Calculated properties

Crystal, Theory, Remark, Total dielectric constant (electronic + ionic)
a-Al22.7Zr11La4.2O62.2, r2SCAN meta-GGA, a learned potential made the glass, 14.6
a-In29.2Sn5.1Ga4.7O61, r2SCAN meta-GGA, a learned potential made the glass, 15.5
a-GeSbSe (atomic ratio Ge:Sb:Se = 15:35:50), r2SCAN meta-GGA, a learned potential made the glass, 28.4
amorphous Si57Al24Zr19 oxide, r2SCAN meta-GGA, a learned potential made the glass, 6.53
a-Si32.2Mg11.9O15.1N40.8, r2SCAN meta-GGA, a learned potential made the glass, 9.67
a-Si21.6Ba7.3Al4.8Zr2.9O63.4, r2SCAN meta-GGA, a learned potential made the glass, 8.00
a-GeTeSeS (atomic ratio Ge:Te:Se:S = 16:11:29:44), r2SCAN meta-GGA, a learned potential made the glass, 7.85
amorphous Si34Ge26Se40, r2SCAN meta-GGA, a learned potential made the glass, 13.0
a-Si30.5B7.6O40.8N21, r2SCAN meta-GGA, a learned potential made the glass, 4.65
amorphous Zr75Ba25 oxynitride with 13% N, r2SCAN meta-GGA, a learned potential made the glass, 22.0
a-SbTeSe (atomic ratio Sb:Te:Se = 40:25:35), r2SCAN meta-GGA, a learned potential made the glass, 41.4
a-Si19.8B10.7Na9.1O60.3, r2SCAN meta-GGA, a learned potential made the glass, 4.84
a-Ga12.9Si10.7In8.1Sn5.2O63.2, r2SCAN meta-GGA, a learned potential made the glass, 10.7
a-SbSe (atomic ratio Sb:Se = 14:86), r2SCAN meta-GGA, a learned potential made the glass, 12.5
a-Ti15.3Al13.1Zr7.1O64.5, r2SCAN meta-GGA, a learned potential made the glass, 20.1
a-Hf21.9Ta9.8O68.3, r2SCAN meta-GGA, a learned potential made the glass, 19.5
a-Si18.8La8Y6.2Al3.3O63.8, r2SCAN meta-GGA, a learned potential made the glass, 10.4
amorphous Ga24Sb18Se33Te25, r2SCAN meta-GGA, a learned potential made the glass, 18.4
a-GeSe (atomic ratio Ge:Se = 35:65), r2SCAN meta-GGA, a learned potential made the glass, 8.97
a-Al23.3Hf10.9Sr4.7O61.2, r2SCAN meta-GGA, a learned potential made the glass, 12.3
amorphous Al47Hf29La24 oxide, r2SCAN meta-GGA, a learned potential made the glass, 16.3
a-Si19.1B12.4Ti3.9O64.6, r2SCAN meta-GGA, a learned potential made the glass, 4.62
a-Zn15.6Hf10.8In8.8Zr4.8O60, r2SCAN meta-GGA, a learned potential made the glass, 17.8
amorphous In40Sn23Zn23W14 oxide, r2SCAN meta-GGA, a learned potential made the glass, 15.2